DFT results

According to r²SCAN, P substituting for Te (site 1 of 3) in La2SbTe3 (P4/nmm) (8.33% P) has a lattice constant a of 4.441 Å, a lattice constant c of 19.09 Å and a change in volume per atom of -1.910 %.

At the HSEsol+SOC level, the AuInSn (110) surface (No. 216) (9.3 Å film) (remark: doubtful) shows a work function of 4.4 eV.

According to PET-OMat-S (machine-learned potential), Ge4S2SeTe (R3m) has a bulk modulus of 34 GPa.

At the optPBE-vdW level, CaSn2O4 (No. 74) shows a theoretical widest gap near the Fermi level of 1.644 eV and a theoretical gap between filled and empty levels of 1.644 eV.

At the GGA-PBEsol level, AgGaTe2 (I-42d) shows a shear modulus (Hill average) of 18.47 GPa, a Young's modulus (Hill average) of 49.36 GPa, an elastic constant C11 of 66.90 GPa, an elastic constant C12 of 42.55 GPa, an elastic constant C13 of 42.51 GPa and an elastic constant C33 of 63.47 GPa.

According to rVV10, an ultrathin sheet of NpI3 (No. 63) (2 layers) has a mean distance to the nearest neighbour of 3.218 Å, a height between the outermost atoms of 12.01 Å and a mean spacing of the layers of 7.054 Å.

According to HSE, NaLiZnO2 (No. 12) has a formation energy of -1.6 eV per atom.

According to r²SCAN+D3(BJ), a neutral H interstitial in TiSn2PtS8 (P2/m) (24-atom cell) has a density of states within about 0.4 eV of the Fermi level of 0.141 states/eV per atom.